DFT results

Task: estimate the phonons alone in r2SCAN, at 300 K result for Si5Sr4Zn3 in P-6m2.
Answer: mean free path of electrons at 300 K in r2SCAN, with any correction for spin-orbit coupling 7.4 nm and phonon-limited resistivity at 300 K 66.28 μΩ cm

Q: What does the Boltzmann equation for a metal (on r2SCAN's electron-phonon coupling, with PBEsol's spin-orbit correction) give for GeSnZr in Cmcm?
A: The mean free path of electrons at 300 K in r2SCAN, with any correction for spin-orbit coupling is 8.4 nm, the phonon-limited resistivity at 300 K in r2SCAN, with any correction for spin-orbit coupling is 46.05 μΩ cm, the resistivity at 300 K of a square wire 8 nm wide in r2SCAN, with any correction for spin-orbit coupling is 60.7 μΩ cm, the Drude lifetime of the electrons at 300 K in r2SCAN, with any correction for spin-orbit coupling is 12.9 fs, the ratio of the highest to the lowest resistivity by direction is 4.10 and the phonon-limited resistivity at 300 K along the best direction is 33.74 μΩ cm.

Q: What does phonons alone in r2SCAN, at 300 K give for Cu2In11La5Ni4 in Cmmm?
A: The mean free path of electrons at 300 K in r2SCAN, with any correction for spin-orbit coupling is 4.8 nm and the phonon-limited resistivity at 300 K in r2SCAN, with any correction for spin-orbit coupling is 87.35 μΩ cm.

Q: What does phonons alone in r2SCAN, at 300 K give for Nb5Si3 in I4/mcm?
A: The mean free path of electrons at 300 K in r2SCAN, with any correction for spin-orbit coupling is 4.1 nm and the phonon-limited resistivity at 300 K in r2SCAN, with any correction for spin-orbit coupling is 53.23 μΩ cm.

Task: estimate the phonons alone in r2SCAN, at 300 K result for ZrRu3C in Pm-3m.
Answer: mean free path of electrons at 300 K in r2SCAN, with any correction for spin-orbit coupling 19.7 nm and phonon-limited resistivity at 300 K 11.53 μΩ cm

Task: estimate the phonons alone in r2SCAN, at 300 K result for C2MoY in Pnma.
Answer: mean free path of electrons at 300 K in r2SCAN, with any correction for spin-orbit coupling 4.8 nm and phonon-limited resistivity at 300 K 48.93 μΩ cm

Task: estimate the phonons alone in r2SCAN, at 300 K result for P2Pd7Zn in I4/mmm.
Answer: mean free path of electrons at 300 K in r2SCAN, with any correction for spin-orbit coupling 9.7 nm and phonon-limited resistivity at 300 K 17.28 μΩ cm

Q: What does the Boltzmann equation for a metal (on r2SCAN's electron-phonon coupling, with PBEsol's spin-orbit correction) give for CaPt2Y3 in Pmc21?
A: The mean free path of electrons at 300 K in r2SCAN, with any correction for spin-orbit coupling is 1.4 nm, the phonon-limited resistivity at 300 K is 248.91 μΩ cm, the resistivity at 300 K of a square wire 8 nm wide in r2SCAN, with any correction for spin-orbit coupling is 151.2 μΩ cm, the Drude lifetime of the electrons at 300 K in r2SCAN, with any correction for spin-orbit coupling is 6.6 fs, the ratio of the highest to the lowest resistivity by direction in r2SCAN, with any correction for spin-orbit coupling is 3.01 and the phonon-limited resistivity at 300 K along the best direction in r2SCAN, with any correction for spin-orbit coupling is 138.41 μΩ cm.

Task: estimate the the Boltzmann equation for a metal (on r2SCAN's electron-phonon coupling, with PBEsol's spin-orbit correction) result for Au2CuSbTe4 in I-42m.
Answer: mean free path of electrons at 300 K in r2SCAN, with any correction for spin-orbit coupling 3.3 nm, phonon-limited resistivity at 300 K in r2SCAN, with any correction for spin-orbit coupling 134.60 μΩ cm, resistivity at 300 K of a square wire 8 nm wide in r2SCAN, with any correction for spin-orbit coupling 157.1 μΩ cm, Drude lifetime of the electrons at 300 K 7.33 fs, ratio of the highest to the lowest resistivity by direction in r2SCAN, with any correction for spin-orbit coupling 1.47 and phonon-limited resistivity at 300 K along the best direction in r2SCAN, with any correction for spin-orbit coupling 120.30 μΩ cm

Task: estimate the phonons alone in r2SCAN, at 300 K result for LaPd in Cmcm.
Answer: mean free path of electrons at 300 K in r2SCAN, with any correction for spin-orbit coupling 5.6 nm and phonon-limited resistivity at 300 K in r2SCAN, with any correction for spin-orbit coupling 22.73 μΩ cm

Q: What does phonons alone in r2SCAN, at 300 K give for CNb3Si in Cmcm?
A: The mean free path of electrons at 300 K in r2SCAN, with any correction for spin-orbit coupling is 4.6 nm and the phonon-limited resistivity at 300 K in r2SCAN, with any correction for spin-orbit coupling is 39.54 μΩ cm.

Task: estimate the the Boltzmann equation for a metal (on r2SCAN's electron-phonon coupling, with PBEsol's spin-orbit correction) result for Pt8In2As in P4/mmm.
Answer: mean free path of electrons at 300 K in r2SCAN, with any correction for spin-orbit coupling 10.0 nm, phonon-limited resistivity at 300 K 33.39 μΩ cm, resistivity at 300 K of a square wire 8 nm wide in r2SCAN, with any correction for spin-orbit coupling 56.3 μΩ cm, Drude lifetime of the electrons at 300 K in r2SCAN, with any correction for spin-orbit coupling 19.3 fs, ratio of the highest to the lowest resistivity by direction in r2SCAN, with any correction for spin-orbit coupling 2.15 and phonon-limited resistivity at 300 K along the best direction in r2SCAN, with any correction for spin-orbit coupling 27.44 μΩ cm

Q: What does phonons alone in r2SCAN, at 300 K give for CaNi2Si2 in I4/mmm?
A: The mean free path of electrons at 300 K in r2SCAN, with any correction for spin-orbit coupling is 7.9 nm and the phonon-limited resistivity at 300 K is 13.15 μΩ cm.

Q: What does phonons alone in r2SCAN, at 300 K give for B2V3 in P4/mbm?
A: The mean free path of electrons at 300 K in r2SCAN, with any correction for spin-orbit coupling is 15.5 nm and the phonon-limited resistivity at 300 K in r2SCAN, with any correction for spin-orbit coupling is 9.70 μΩ cm.

Task: estimate the the Boltzmann equation for a metal (on r2SCAN's electron-phonon coupling, with PBEsol's spin-orbit correction) result for CaPtIn2 in Cmcm.
Answer: mean free path of electrons at 300 K in r2SCAN, with any correction for spin-orbit coupling 10.5 nm, phonon-limited resistivity at 300 K in r2SCAN, with any correction for spin-orbit coupling 17.17 μΩ cm, resistivity at 300 K of a square wire 8 nm wide in r2SCAN, with any correction for spin-orbit coupling 28.8 μΩ cm, Drude lifetime of the electrons at 300 K 13.7 fs, ratio of the highest to the lowest resistivity by direction in r2SCAN, with any correction for spin-orbit coupling 2.06 and phonon-limited resistivity at 300 K along the best direction in r2SCAN, with any correction for spin-orbit coupling 13.43 μΩ cm

Task: estimate the phonons alone in r2SCAN, at 300 K result for CoPPd in P4/nmm.
Answer: mean free path of electrons at 300 K in r2SCAN, with any correction for spin-orbit coupling 16.7 nm and phonon-limited resistivity at 300 K in r2SCAN, with any correction for spin-orbit coupling 24.11 μΩ cm

Task: estimate the phonons alone in r2SCAN, at 300 K result for CaGaPd in Pnma.
Answer: mean free path of electrons at 300 K in r2SCAN, with any correction for spin-orbit coupling 4.5 nm and phonon-limited resistivity at 300 K in r2SCAN, with any correction for spin-orbit coupling 35.78 μΩ cm

Task: estimate the the Boltzmann equation for a metal (on r2SCAN's electron-phonon coupling, with PBEsol's spin-orbit correction) result for Ir7Sc4Si6 in Im-3m.
Answer: mean free path of electrons at 300 K in r2SCAN, with any correction for spin-orbit coupling 4.4 nm, phonon-limited resistivity at 300 K 61.86 μΩ cm, resistivity at 300 K of a square wire 8 nm wide in r2SCAN, with any correction for spin-orbit coupling 84.9 μΩ cm, Drude lifetime of the electrons at 300 K in r2SCAN, with any correction for spin-orbit coupling 13.0 fs, ratio of the highest to the lowest resistivity by direction in r2SCAN, with any correction for spin-orbit coupling 1.00 and phonon-limited resistivity at 300 K along the best direction in r2SCAN, with any correction for spin-orbit coupling 61.86 μΩ cm

Q: What does phonons alone in r2SCAN, at 300 K give for GaMg in I41/a?
A: The mean free path of electrons at 300 K in r2SCAN, with any correction for spin-orbit coupling is 7.6 nm and the phonon-limited resistivity at 300 K in r2SCAN, with any correction for spin-orbit coupling is 23.37 μΩ cm.

Q: What does the Boltzmann equation for a metal (on r2SCAN's electron-phonon coupling, with PBEsol's spin-orbit correction) give for IrZr4 in I4/m?
A: The mean free path of electrons at 300 K in r2SCAN, with any correction for spin-orbit coupling is 2.0 nm, the phonon-limited resistivity at 300 K in r2SCAN, with any correction for spin-orbit coupling is 65.46 μΩ cm, the resistivity at 300 K of a square wire 8 nm wide in r2SCAN, with any correction for spin-orbit coupling is 52.2 μΩ cm, the Drude lifetime of the electrons at 300 K in r2SCAN, with any correction for spin-orbit coupling is 4.6 fs, the ratio of the highest to the lowest resistivity by direction is 1.93 and the phonon-limited resistivity at 300 K along the best direction is 44.47 μΩ cm.

Q: What does the Boltzmann equation for a metal (on r2SCAN's electron-phonon coupling, with PBEsol's spin-orbit correction) give for CaPt4In6 in I-42m?
A: The mean free path of electrons at 300 K in r2SCAN, with any correction for spin-orbit coupling is 4.4 nm, the phonon-limited resistivity at 300 K is 78.65 μΩ cm, the resistivity at 300 K of a square wire 8 nm wide in r2SCAN, with any correction for spin-orbit coupling is 105.4 μΩ cm, the Drude lifetime of the electrons at 300 K in r2SCAN, with any correction for spin-orbit coupling is 11.3 fs, the ratio of the highest to the lowest resistivity by direction in r2SCAN, with any correction for spin-orbit coupling is 1.14 and the phonon-limited resistivity at 300 K along the best direction in r2SCAN, with any correction for spin-orbit coupling is 72.32 μΩ cm.

Task: estimate the the Boltzmann equation for a metal (on r2SCAN's electron-phonon coupling, with PBEsol's spin-orbit correction) result for Au4SrZn6 in P-6m2.
Answer: mean free path of electrons at 300 K in r2SCAN, with any correction for spin-orbit coupling 6.1 nm, phonon-limited resistivity at 300 K 24.05 μΩ cm, resistivity at 300 K of a square wire 8 nm wide in r2SCAN, with any correction for spin-orbit coupling 23.6 μΩ cm, Drude lifetime of the electrons at 300 K in r2SCAN, with any correction for spin-orbit coupling 7.4 fs, ratio of the highest to the lowest resistivity by direction in r2SCAN, with any correction for spin-orbit coupling 2.15 and phonon-limited resistivity at 300 K along the best direction in r2SCAN, with any correction for spin-orbit coupling 15.49 μΩ cm

Task: estimate the phonons alone in r2SCAN, at 300 K result for BaMg3Zn2 in P6/mmm.
Answer: mean free path of electrons at 300 K in r2SCAN, with any correction for spin-orbit coupling 6.1 nm and phonon-limited resistivity at 300 K in r2SCAN, with any correction for spin-orbit coupling 43.11 μΩ cm

Task: estimate the the Boltzmann equation for a metal (on r2SCAN's electron-phonon coupling, with PBEsol's spin-orbit correction) result for V2SnC MAX phase in P63/mmc.
Answer: mean free path of electrons at 300 K in r2SCAN, with any correction for spin-orbit coupling 4.5 nm, phonon-limited resistivity at 300 K 25.15 μΩ cm, resistivity at 300 K of a square wire 8 nm wide in r2SCAN, with any correction for spin-orbit coupling 28.6 μΩ cm, Drude lifetime of the electrons at 300 K in r2SCAN, with any correction for spin-orbit coupling 8.7 fs, ratio of the highest to the lowest resistivity by direction in r2SCAN, with any correction for spin-orbit coupling 2.27 and phonon-limited resistivity at 300 K along the best direction in r2SCAN, with any correction for spin-orbit coupling 20.46 μΩ cm